DFT results

elementary step *EtCp + *O → *cyclo[C(CHCH₃)CHCHCHCH] + *OH over Rh(211); rev-vdW-DF2 (remark: not checked against measurements); ΔE_r (each adsorbed species calculated separately): -0.47 eV
a-SiO₂ substrate with 4.1 Si-CH₃ sites per square nanometre, reaction RuO4 → RuO4* (with its Ru=O added across a bond of the surface's Si, which opens), 1.45 nm² supercell; HSE06-D3(BJ)//r2SCAN+rVV10 (remark: not checked against measurements; its electronic state is in doubt; may include the release of crowding strain; one patch of a glass that a learned potential made; the slab may have a lower form); final-state energy with products adsorbed, relative to reactants at infinite separation: 0.54 eV
a-SiO_x with x = 1.5 (simulation cell: Si₄₄O₆₆), reaction Si-O + H2O → Si-OH + H-O of one molecule with one Si-O bond, for a single 1.64 Å bond selected for its low transition-state energy, attacked Si coordinated by 3 O and 1 Si, leaving O by 2 Si, Si–O–Si angle 141°; PBE0-D3(BJ) on r2SCAN+rVV10 geometries (remark: the same calculation in r2SCAN+rVV10 missed its lab check on reaction energies; the glass is a bond-switching model); energy of reaction from the separated gas molecule and glass, negative when energetically favored: -0.04 eV
elementary step cyclo[CH(SiI₃)CHCHCHCH]* ⟶ cyclo[CH(SiI₂)CHCHCHCH]* + I* on the Ru/Si-terminated (110) facet of RuSi in the CsCl structure; optB88-vdW//rev-vdW-DF2 (remark: not checked against measurements); ΔE_r (each adsorbed species calculated separately): -1.86 eV
SiCl₂I₂* dissociation to SiCl₂I* + I* on Si-terminated RhSi(011), a MnP-type structure indexed with b < a < c; rev-vdW-DF2 (remark: not checked against measurements); ΔE_r (each adsorbed species calculated separately): -1.49 eV
loss of one H atom from adsorbed CH₂CHCH to the surface, forming CHCHCH* and H*, on Al-terminated CuAl₂(001) (θ phase); rev-vdW-DF2 (remark: not checked against measurements); ΔE_r (each adsorbed species calculated separately): 0.29 eV
a-Si₃N₄ surface bearing 4.3 NH₂ groups and 4.3 NH groups per nm², reaction W(CO)6 → WC6O6* (in which the surface's Si-N bond parts), 1.16 nm² supercell; r2SCAN+rVV10 (remark: not checked against measurements; its edge-sharing tetrahedra may be unusually reactive; one patch of a glass that a learned potential made; the slab has a lower form); final-state energy with products adsorbed, relative to reactants at infinite separation: -1.10 eV
conversion of Ta(NH₂)I* + H* to Ta(NH₂)* + HI* on the N termination of ε-TaN(10-11); r2SCAN+rVV10//rev-vdW-DF2 (remark: this method puts whole depositions too far uphill); ΔE_r (each adsorbed species calculated separately): 2.73 eV